Simulation summary

According to r2SCAN, Al on Ga's site with added H near the interface of amorphous SiO2 on β-Ga2O3(-201) (2.5 Å from interface 1 on the β-Ga₂O₃ side) (remark: one site in one model; includes a wider rearrangement of the stack; not checked against measurements) has a binding energy (positive if bound) relative to interstitial H 5.2 Å into the β-Ga2O3 (Fermi level at the VBM of β-Ga2O3) of -0.25 eV.